Calculated properties

Q: What does HSE give for La on Mo's site in 2H-MoS2 [P63/mmc]?
A: The d<sub>min</sub>(La–S), q = 0 is 2.68 Å, the displacement of La from the lattice site in charge state 0 is 0.01 Å, the d<sub>min</sub>(La–S), q = -1 is 2.68 Å, the displacement of La from the lattice site in charge state -1 is 0.01 Å, the d<sub>min</sub>(La–S), q = -2 is 2.68 Å and the displacement of La from the lattice site in charge state -2 is 0.02 Å.

Task: estimate the DD-RSH-CAM result for La on Hf's site in 1T-HfS2 [P-3m1] (remark: this charge state isn't settled).
Answer: d<sub>min</sub>(La–S), q = +3 2.68 Å, displacement of La from the lattice site in charge state +3 2.42 Å, d<sub>min</sub>(La–S), q = -1 2.69 Å and displacement of La from the lattice site in charge state -1 0.62 Å

Q: What does HSE give for La replacing Ge (La<sub>Ge</sub>) in ordered GeSe<sub>0.75</sub>S<sub>0.25</sub> [P-1] (ordered alloy, Wyckoff position 2i with 1 S and 2 Se neighbors at an average distance of 2.53 Å)?
A: The d<sub>min</sub>(La–S), q = +1 is 2.93 Å and the displacement of La from the lattice site in charge state +1 is 0.65 Å.